r2SCAN molecular dynamics predicts that one impact of a neutral 25 eV Ar atom on Cl-passivated 2×1 Si(100) surface with each dimer atom capped by a single Cl (incident along the normal, aimed at a point 0.1 Å from the middle of the widest gap between the top atoms, on a line that passes 1.90 Å from Si 1.2 Å below the top and 0.15 Å from Si 2.5 Å below the top, slab at 0 K, depths below the host's highest atom, negative above it) (remark: one trajectory, not a mean) has a slab kinetic energy at 556 fs of 2.29 eV. r2SCAN molecular dynamics predicts that one impact of a neutral 25 eV F atom on fluorinated (1̄11)-oriented surface of monoclinic-phase HfO₂ with fluorine at 18.3 atoms per square nanometre (incident along the normal, on a line that passes 1.14 Å from F 1.0 Å above the top and 1.30 Å from Hf 0.5 Å below the top, slab at 0 K, depths below the host's highest atom, negative above it) (remark: one trajectory, not a mean) has a slab kinetic energy at 0.6 fs of 0.00 eV, a slab kinetic energy at 4.5 fs of 0.00 eV, a slab kinetic energy at 8.5 fs of 0.00 eV, a slab kinetic energy at 12.6 fs of 0.45 eV, a slab kinetic energy at 17 fs of 3.41 eV and a slab kinetic energy at 21.6 fs of 4.22 eV. r2SCAN molecular dynamics gives one impact of a neutral 14 eV Ar atom on (0001) graphite surface (incident at 60° from the normal, on a line that passes 1.38 Å from C at the top and 1.31 Å from C at the top, slab at 0 K, depths below the host's highest atom, negative above it) (remark: one trajectory, not a mean) a slab kinetic energy at 1.3 fs of 0.00 eV, a slab kinetic energy at 9.2 fs of 0.00 eV, a slab kinetic energy at 17.1 fs of 0.01 eV, a slab kinetic energy at 25.1 fs of 0.05 eV, a slab kinetic energy at 33.4 fs of 0.25 eV and a slab kinetic energy at 42.1 fs of 0.82 eV. r2SCAN molecular dynamics predicts that one impact of a neutral 25 eV He atom on W(100) without adsorbates (incident along the normal, on a line that passes 1.36 Å from W at the top and 1.23 Å from W 1.5 Å below the top, slab at 0 K, depths below the host's highest atom, negative above it) (remark: one trajectory, not a mean) has a slab kinetic energy at 12.2 fs of 0.08 eV, a slab kinetic energy at 14.7 fs of 0.47 eV, a slab kinetic energy at 19.1 fs of 0.96 eV, a slab kinetic energy at 27.4 fs of 1.67 eV, a slab kinetic energy at 42.1 fs of 1.41 eV and a slab kinetic energy at 54.6 fs of 1.23 eV.